Simulation summary

- B4PAsSb2 in R3m, #160: r²SCAN heat of formation 0.1 eV/atom
- CuSnSb2 in Cmmm: HSE06 (remark: without LO-TO splitting) ω_max(Γ) 193 cm^-1
- CaMg2Se3 in Immm: PBEsol hole effective mass mh* harmonically averaged over directions 0.381 m_0, polycrystalline shear modulus in the Voigt-Reuss-Hill approximation 37.65 GPa, VRH Young's modulus 93.21 GPa, highest Γ-point phonon frequency of the simulation cell 245.0 cm^-1, VRH Poisson's ratio 0.238, longitudinal acoustic velocity (polycrystalline average) 5.166 km s⁻¹
- Cd2HgSeTe2 in Imm2, #44: PET-OMAD-S (machine-learned potential) bulk modulus 43 GPa
- Na2CuSbS4 in I-42m, #121: PBEsol heat of formation -0.5 eV/atom
- Ba2RuRhPb2 in P-4m2, #115: r²SCAN N(E) within ~0.2 eV of EF 0.707 states/eV per atom, polycrystalline shear modulus in the Voigt-Reuss-Hill approximation 19.22 GPa, VRH Young's modulus 49.03 GPa, second-order elastic constant C11 88.96 GPa, second-order elastic constant C12 35.98 GPa, second-order elastic constant C13 19.02 GPa
- MoFe3Si2 in P4/mmm, #123, ε_[001] = +1.6%, uniaxial: PBEsol N(E) within ~0.2 eV of EF 0.620 states/eV per atom, energy relative to the unstrained structure 2.872 meV/atom, applied uniaxial stress (σ > 0 for tension) 4.575 GPa
- Cs2KMoF6 in Fm-3m, #225: mBEEF V/N 20 Å³/atom
- B3 CaSe: HSE06 theoretical band gap 4.1 eV [expt.: CaSe (NaCl type, Fm-3m): band gap 3.85 eV (single crystal, 2 K, indirect, X conduction band to Γ valence band)]
- Ag2Ga2SeSTe2 in P1, #1: r²SCAN electron band mass 0.11 m_0
- RhRu in Pm-3m, #221: TPSS total magnetic moment per atom 0.5 μB/atom
- CdHg3TeSe3 in Cm, #8: HISS V/N 30 Å³/atom
- ZnMoN2 in P63/mmc, -0.75% biaxial strain in the (10-10) plane: HSE06 V/N 10 Å³/atom
- SrCaHf2N4 in P4mm: r²SCAN0 theoretical band gap 3.8 eV
- Ti5Ni3 in P4/mmm: r²SCAN+rVV10 heat of formation -0.3 eV/atom
- NaCaLuH6 in P-6, #174, under 5 GPa pressure: r²SCAN+rVV10 V/N 10 Å³/atom